Calculated properties

Compound, Space group, Method, Lowest optical phonon frequency at Γ (imaginary shown as negative) [cm⁻¹]
Pt2Ag3, I4/mmm, DFT-PBEsol, 54.82